First-principles data

| crystal | case | functional | remark | quadrupole coupling C_Q of ⁷¹Ga [MHz] |
|---|---|---|---|---|
| a-InGaZnO4 at a low density of 4.75 g/cm³ | Ga atom (bonded to 4 O at 1.83 to 1.89 Å), undefected host, quenched structure no. 6 | r2SCAN with semicore states | such values missed their lab check; a learned potential made the glass | -19.4 |